Calculated properties

Q: What does r2SCAN+rVV10 give for Mg$_2$SnGeO$_6$ in No. 146?
A: The electron band mass is 0.32 m_0.

Task: estimate the DFT-PBE result for KCaCO3F in P-6m2 (+1% biaxial strain in the (0001) plane).
Answer: electron band mass 0.61 m_0

Task: estimate the revPBE result for LaSc$_2$In$_2$N$_5$ (lanthanum scandium indium nitride) in No. 160 (with the lattice vectors of YSc$_2$In$_2$N$_5$).
Answer: electron band mass 0.63 m_0

Q: What does DFT-r2SCAN give for Ga$_3$PAs$_2$ in No. 9 (+1.5% biaxial strain parallel to (010))?
A: The electron band mass is 0.07 m_0.

Task: estimate the mBJ result for Mg$_3$Zn$_3$Al$_4$N$_8$ (magnesium zinc aluminum nitride) in No. 5.
Answer: electron band mass 0.29 m_0

Task: estimate the DFT-PBE result for ZrTiO$_4$ (zirconium titanium oxide) in No. 141 (+1.5% biaxial strain in (100), no Poisson relaxation).
Answer: electron band mass 1.27 m_0

Q: What does DFT (LDA) give for beta-tridymite SiO$_2$ in No. 194 (+2.4% strain applied along the [11$\bar{2}$0] axis)?
A: The electron band mass is 0.60 m_0.
When SiO2 (amorphous) is measured, the electron mass is 0.5 m_e (film, tunnelling effective mass, thermally grown thin oxide, Fowler-Nordheim tunnelling).

Task: estimate the DFT (LDA) result for Nb2O5 in Pmmn (+2.25% biaxial strain in the (010) plane, other dimensions held).
Answer: electron band mass 0.62 m_0
Measurements on unstrained Nb2O5 (phase not stated) find an electron mass of 3 m_e (density-of-states).